First-principles data

r2SCAN+rVV10 gives the (11-2) surface of InTe5 [Cm] a specific surface energy of 0.3 J/m^2.
DFT-r2SCAN predicts that a sulvanite-type copper vanadium telluride(111) slab [P-43m] (remark: may be polar) has a specific surface energy of 0.5 J/m^2.
DFT-r2SCAN predicts that a (10-2)-oriented surface of La2Cu7Ga3 intermetallic [P2/m] has a specific surface energy of 1.3 J/m^2.
DFT-r2SCAN predicts that the (100) surface of MgGa2Te4 [I-4] has a specific surface energy of 0.4 J/m^2.
DFT-r2SCAN gives a (130)-oriented surface of terbium selenide (Tb4Se5) [I4/m] a specific surface energy of 0.6 J/m^2.
DFT-r2SCAN gives a (310)-oriented surface of gallium aluminum phosphide (Ga3AlP4) [P-43m] a specific surface energy of 1.2 J/m^2.
DFT-r2SCAN predicts that a (010)-oriented surface of scandium titanium nitride (ScTi2N2) [C2/m] has a specific surface energy of 1.5 J/m^2.
DFT-r2SCAN predicts that a (100)-oriented surface of lithium silver oxide (LiAg3O4) [Cmmm] has a specific surface energy of 0.6 J/m^2.
r2SCAN+rVV10 predicts that a (110)-oriented surface of RhZn6 intermetallic [Cmmm] has a specific surface energy of 1.2 J/m^2.
r2SCAN+rVV10 gives a (11-20)-oriented surface of indium gallium selenide (InGaSe3) [P61] a specific surface energy of 0.5 J/m^2.
DFT-r2SCAN predicts that a (21-31)-oriented surface of LaAu2Al3 intermetallic [P6/mmm] has a specific surface energy of 1.2 J/m^2.
r2SCAN+D4 gives a (021)-oriented surface of scandium telluride (ScTe5) [Cmcm] a specific surface energy of 0.2 J/m^2.
r2SCAN+rVV10 gives the (001) surface of Cs2PtTe2 [Immm] a specific surface energy of 0.5 J/m^2.
r2SCAN+rVV10 gives the (210) surface of Ta4Nb4Ru [I4/mmm] a specific surface energy of 3.1 J/m^2.
r2SCAN+rVV10 predicts that the (001) surface of K2Ni3Se4 [Fddd] (no spin) has a specific surface energy of 0.2 J/m^2.
DFT-r2SCAN gives a (10-14)-oriented surface of barium tin oxide (BaSn3O4) [R3m] a specific surface energy of 0.2 J/m^2.